DFT results

Formula, Symmetry, System, Functional, Remark, Result
wurtzite GaN with Ca on 16.7% of the cation sites and Hf on 16.7% of the cation sites, -, "(0001) film at -2% biaxial strain, one quasi-random Ga32Ca8Hf8N48 cell", DFT-LDA, the same calculation in r2SCAN+rVV10 missed its lab check, ε∞ (E ⊥ c) 6.20; ε_zz^∞ (z ∥ c) 6.38
two-atom system of uncharged S and V in free space, -, "lowest electronic state found, classical scattering by the repulsive part of the potential, by centre-of-mass energy", scalar-relativistic r2SCAN, not checked against measurements, transport cross section at 100 eV 3.11 Å²; transport cross section at 300 eV 1.87 Å²; transport cross section at 1000 eV 0.891 Å²; transport cross section at 3000 eV 0.398 Å²
"breakup of surface-bound TiNI3 into surface-bound TiI3 and N fragments on (100)-oriented, N/Ti-terminated TiN", -, -, RPBE//rev-vdW-DF2, -, energy barrier for the surface reaction from the adsorbed initial state 3.03 eV
reduced-density amorphous InGaZnO4 (ρ = 5.24 g cm⁻³), -, "O atom (bonded to 3 In and 1 Zn; 2.85 Å from the defect) at an O vacancy (charge 0; the missing O was bonded to 2 In and 2 Zn; nearest metals In at 1.5 Å, Zn at 2.3 Å, In at 2.3 Å, Zn at 3.3 Å and Ga at 3.4 Å)", HSE06 on r2SCAN geometries, such values missed their lab check; a learned potential made the glass, ¹⁷O NMR quadrupolar coupling parameter C_Q 2.93 MHz
two-atom system of uncharged Ge and Br in free space, -, "lowest electronic state found, head-on collision, by centre-of-mass energy", scalar-relativistic LDA, not checked against measurements, apsis of the collision at 1 eV 1.711 Å; apsis of the collision at 3 eV 1.651 Å; apsis of the collision at 10 eV 1.511 Å; apsis of the collision at 30 eV 1.312 Å; apsis of the collision at 100 eV 1.045 Å; apsis of the collision at 300 eV 0.814 Å
nitrided SiO2 film on the Si(001) substrate, -, added F atom (bonded to 1 Si at 1.62 Å; 1.0 Å into the Si from the interface) at a regular Si-Si bond with added F (charge -1; 1.2 Å into the Si from the interface) in a stack, PBEsol ΔSCF on HSE06 geometries, atoms' shifts narrowly missed their lab check; one small model of the interface; atoms move off their sites, "F 1s binding energy relative to the Si valence band maximum, calibrated to one experimental peak 685.02 eV"
monoclinic HfO2, P21/c, "interstitial O, charge -1, spin 1/2, about C1 symmetry, nucleus: O with 3 Hf at 2.04 to 2.14 Å, 2.51 Å from the atom with the most spin", r2SCAN on HSE06 geometries, this charge is never the stable one; in a test radical the isotropic part was over 25% off the all-electron value, isotropic part of the ¹⁷O hyperfine tensor -10.6 MHz; A_dip(¹⁷O) (A∥ = A_iso + 2A_dip) -6.91 MHz
SiI2OC(CH3)(CHC(CH3)(O))/NiSi(111) (Ni/Si termination), -, -, rev-vdW-DF2, "some starts fell apart, so it may be short-lived", smallest bond length between C of the adsorbate and Ni of the surface 2.26 Å; smallest bond length between O of the adsorbate and Si of the surface 1.70 Å; smallest bond length between C of the adsorbate and Si of the surface 1.97 Å; shortest silicon-silicon bond from adsorbate to surface 2.32 Å; longest C-C bond length in the adsorbate 1.53 Å; max. C-O bond length (adsorbate) 1.44 Å
reaction Rh(acac)(CO)2* + O* → Rh(CO)2* + CH3C(O)2CHC(CH3)O* on Rh(211), -, acac: acetylacetonate, RPBE//rev-vdW-DF2, -, E_a relative to separately adsorbed reactants 2.12 eV
TiAl (titanium aluminide), P4/mmm, "chemical (antisite) disorder, long-range order parameter 0.00, where 1 is ordered and 0 random, atoms at rest, averaged over directions", PBEsol + Kubo-Greenwood, not checked against measurements, residual resistivity ρ_0 154 uOhm cm
T-phase (P42/nmc) Hf0.5Zr0.5O2 (001) film with 6 layers of metal ions and vacuum on both sides, -, "indexed on a 3.6 × 3.6 × 5.2 Å cell, Hf and Zr in alternate planes, with 4 H2O taken up on each face per 26 Å² cell", PBEsol on r2SCAN+rVV10 geometries, "not checked against measurements; the film left that phase as it relaxed, and what it became depends on the search; some molecules are loosely bound and turn easily; sensitive to the arrangement of H", magnitude of the vacuum-level offset between the two faces 0.00 eV
gas-phase ion-pair formation e⁻ + CuCp(CO) → CuCp⁻ + CO⁺ + e⁻, -, -, B2GP-PLYP-D3(BJ)//ωB97X-D3(BJ), not checked against measurements; a structure keeps a stray imaginary mode, thermochemical reaction threshold ΔE(0 K) 15.43 eV
interstitial H near the interface of SiO2 on Si0.75Ge0.25(001) strained to Si, -, "0.4 Å into the amorphous SiO2 from interface 1, bonded to 1 Si at charge +1, bonded to 1 Si at charge -1", HSE, one site in one model; shallow levels aren't counted; includes a wider rearrangement of the stack, thermodynamically stable charge state for E_F at the Si0.75Ge0.25 valence band maximum 1 e; charge state with the lowest formation energy for E_F at the CBM of Si0.75Ge0.25 -1 e
"Ru(0001), with a quarter layer of O in hcp hollows (2×2)", -, "C atom (in C6H5S; bonded to H and 2 C, and to Ru of the surface; C-C 1.44 to 1.45 Å, C-surface Ru 2.20 Å; one of 3 alike) of reacted PhSH (split into C6H5S (on O and Ru) and H (on Ru)), coverage 0.99 per nm²", PBEsol ΔSCF on r2SCAN+rVV10 geometries, "its lab check passed, but had no case like this; other products may be lower", "C 1s binding energy (referenced to the Fermi level, calibrated to one measured line) 284.02 eV"
"AlN(10-10), with one NH2 on each top Al and one H on each top N", -, "reaction N-AlMe(OiPr)* + NH3 → N-Al(NH2)(OiPr)* + CH4 (co-reactant's ligand exchange; following N-H* + AlMe2(OiPr) → N-AlMe(OiPr)* + CH4; the grafted Al is bonded to one N and one NH2 of the surface), 0.93 nm² cell", r2SCAN+rVV10, this method missed its lab check on barriers; a lower path may exist, activation energy from the adsorbed state 2.15 eV; transition-state energy relative to the separated reactants 1.73 eV; reverse activation energy from the adsorbed products 2.31 eV
"aqueous conversion of [Fe(C3H7NO2)(OH)(H2O)4]²⁺ (octahedral, sextet, ligand bound by 1 carboxyl O, protonated at amine N) to [Fe(C3H7NO2)(OH)(H2O)3]²⁺ (octahedral, sextet, ligand bound by 2 carboxyl O, protonated at amine N)", -, "balanced by liquid water; ligand, in any protonation state: β-alaninate", LC-ωPBE-D3(BJ)/SMD//B3LYP-D4 with no outer waters, not checked against measurements, standard Gibbs free energy change at 25 °C -3.9 kJ/mol
gas-phase reaction Ni(CO)2 → Ni(CO) + CO, -, -, ωB97M(2)//PBE0-D3(BJ), this method missed its lab check, bond dissociation enthalpy (BDE) at 298 K 204.6 kJ/mol
gas-phase dissociative electron attachment e⁻ + GeMe2(OH)2 → GeMe2(OH) + OH⁻, -, -, PBE0-D3(BJ)//ωB97X-D3(BJ), not checked against measurements, thermochemical reaction threshold ΔE(0 K) 2.87 eV
"one Cl2 molecule on free-standing nanoporous graphene (a C10 unit of two fused rings removed, 8 edge atoms each passivated by one H)", -, -, RPBE-D3(0) on r2SCAN+rVV10 geometries, r2SCAN+rVV10 missed its lab check on the few such cases measured; the molecule can also react with the sheet, physisorption energy (negative if bound) -0.450 eV
amorphous phase of In-Ga-Zn-O with 2:1:1 cation stoichiometry, -, "Zn atom (neighbours O at 1.98, 2.00 and 2.01 Å; H at 1.64 Å; nearest metal Zn at 2.96 Å; 1.64 Å from the defect) at interstitial H (charge -1; as H on metal; nearest metals Zn at 1.6 Å, In at 2.0 Å, In at 2.4 Å, Zn at 2.8 Å and Ga at 3.7 Å)", HSE06 ΔSCF on r2SCAN geometries, "not checked against measurements; a learned potential made the glass; usually not the lowest form at this charge; includes a lasting rearrangement of the glass; without the cell's charged background, about 0.2 eV higher per unit of positive charge", "Zn 2p chemical shift in binding energy, referenced to the average of all Zn sites in the defect-free film 0.04 eV"
"NH2/NH-terminated amorphous Si3N4 (4.3 NH2/nm², 4.3 NH/nm²)", -, "reaction N-H* + Ru(EtCp)2 → N-Ru(EtCp)* + EtCpH (Ru(EtCp)2 = bis(ethylcyclopentadienyl)ruthenium) at a full inhibitor layer of 2,2,6,6-tetramethyl-3,5-heptanedione (enol) (bound by Hthd + NH2* → C11H19O2* + NH3; 1.7 per nm²), 1.16 nm² cell", optB88-vdW//r2SCAN+rVV10, "not checked against measurements; from a constrained structure, not a true saddle; its edge-sharing tetrahedra may be unusually reactive; one patch of a glass that a learned potential made; the slab has a lower form", "transition-state energy relative to the separated reactants 7.29 eV; activation barrier from the adsorbed state 8.37 eV; ΔE_TS = E_TS(with inhibitor) − E_TS(without inhibitor), best site on each surface 6.00 eV"
CH2CH_ads → C2H2_ads + H_ads on silicon-terminated CoSi2(111), -, -, harmonic transition-state theory on rev-vdW-DF2, this method missed its lab check on barriers, "log10 of the forward rate coefficient in s⁻¹ at 200 °C 3.5; log10 of the forward rate coefficient in s⁻¹ at 300 °C 5.2; log10 of the forward rate coefficient in s⁻¹ at 400 °C 6.4; common logarithm of the rate constant of the back reaction in s⁻¹ per site, at 300 °C and unit coverages 3.8"
amorphous Ta50N32O18 with one added Ta atom, -, "relaxed from the largest voids, mean over sites", r²SCAN, not checked against measurements; a learned potential made the glass, E_sol vs. bulk Ta -0.11 eV
2-atom Ir cluster on the Mo(110) surface, -, unreacted with the surface, RPBE, the same calculation in r2SCAN+rVV10 missed its lab check, energy of the heaped or upright form less the flat-lying form 3.79 eV
amorphous phase of In-Ga-Zn-O with 1:3:2 cation stoichiometry, -, "O atom (neighbours Ga at 1.84 Å (which has 4 O), Ga at 1.86 Å (4 O), Zn at 1.99 Å (4 O); 2.53 Å from the defect) at an O vacancy holding one H (charge -1; as H on metal; the missing O was bonded to 3 Ga and 1 Zn; nearest metals Ga at 2.0 Å, Ga at 2.2 Å, Ga at 2.4 Å, Zn at 2.4 Å and Ga at 3.0 Å)", r2SCAN ΔSCF, "not checked against measurements; a learned potential made the glass; it may ionize in a larger cell; metals trap two of the electrons, and in HSE06 such forms are almost never as stable as charge +1; includes a lasting rearrangement of the glass; without the cell's charged background, about 0.2 eV higher per unit of positive charge", "O 1s chemical shift in binding energy, referenced to the average of all O sites in the defect-free film 0.42 eV"
bare Co(0001), -, "bis(ethylcyclopentadienyl)ruthenium adsorbed on a full inhibitor layer of acetylacetone (enol) (bound by Hacac → C5H7O2* + ½ H2; 2.7 per nm²), 1.47 nm² cell, gas at 10 Pa", transition-state theory on rev-vdW-DF2//r2SCAN+rVV10, not checked against measurements; with estimated vibrations, "log₁₀ of the equilibrium fractional surface coverage of the undissociated molecule at 250 °C, reactions excluded -8.8"
"oxygen vacancy in amorphous mixed Ga–Zn oxide, metal ratio Ga:Zn = 1:1", -, 162-atom sample no. 5, HSE, a learned potential made the glass; not checked against measurements; the RPA puts such levels lower in energy; corrected for the glass's own relaxation, "defect level +2/0 below E_C (positive = below the CBM), with each charge state at its minimum-energy site 0.19 eV"
clean (001) face of TiSi2 in the C54 structure, -, "C atom (in C6H7; bonded to H and 2 C, and to Ti of the surface; one of 4 alike) of reacted Pt(MeCp)Me3 (split into C3H9Pt (on Si and Ti) and C6H7 (on Ti)), coverage 0.64 per nm²", RPBE ΔSCF on r2SCAN+rVV10 geometries, "its lab check passed, but had no case like this; the thin slab distorts; the surface is metastable, as it has a lower form; other products may be lower", "C 1s binding energy (referenced to the Fermi level, calibrated to one measured line) 284.39 eV"
gaseous bis(tert-butyl)tellurium (Te(tBu)2), -, "Te atom (bonded to 2 C), isolated molecule", HSE06 ΔSCF on r2SCAN+rVV10 geometries, "its lab check passed, but lacked some of these elements; its calibration, in a metal, may not carry over", Te 3d5/2 photoelectron peak position on a vacuum-referenced binding-energy scale calibrated with one experimental line 578.74 eV
orthorhombic HfO2(100) on amorphous Al2O3, -, mean line of the regular Al atoms inside the amorphous Al2O3 in a stack, r2SCAN ΔSCF on HSE06 geometries, one small model of the interface, "core-level Al 2p binding energy (from the valence band maximum of orthorhombic HfO2, calibrated to one measured line) 72.27 eV"
H:InP(001)-2×2, -, "neutral Si atom on In's site, one H on each dimer, 1.39 nm² cell", r2SCAN+rVV10, -, "d_mean of the Si–host bonds, Si in the 2nd atomic layer 2.31 Å; mean length of the Si atom's bonds to the host (in the fourth atomic layer) 2.28 Å; average bond length between a Si atom in the sixth atomic layer and its host neighbors 2.30 Å; mean length of the Si atom's bonds to the host (in the eighth atomic layer) 2.29 Å; mean length of the Si atom's bonds to the host (in the tenth atomic layer) 2.31 Å"
Os (osmium), P6_3/mmc, "Pd replacing Os at the I_2 fault, (0001) plane,", r²SCAN, not checked against measurements; the reference site may not be converged, segregation energy at the site closest to the fault plane (negative = bound) -0.525 eV